DFT results

DFT (r2SCAN) predicts that an In atom (neighbours O at 2.02, 2.06, 2.06 and 2.09 Å; nearest metal Ga at 3.29 Å; 2.39 Å from the defect) at an O vacancy (charge +2; the missing O was bonded to 1 In, 1 Ga and 1 Zn; nearest metals Ga at 2.1 Å, In at 2.4 Å, Zn at 2.4 Å, Zn at 2.8 Å and In at 3.2 Å) in low-density a-InGaZnO4 model with ρ = 5.24 g·cm⁻³ (remark: such values missed their lab check, which had only other elements; a learned potential made the glass) has an indium-115 quadrupolar coupling C_Q of 378 MHz and a ηQ of 0.10.